DFT results

AgCuGa2O4 [P-6m2, hexagonal], biaxially strained by -1.2% in the (0001) plane / TASK (remark: doubtful: the differences between the cells may be largely numerical noise or rounding) / calculated band gap 1.14 eV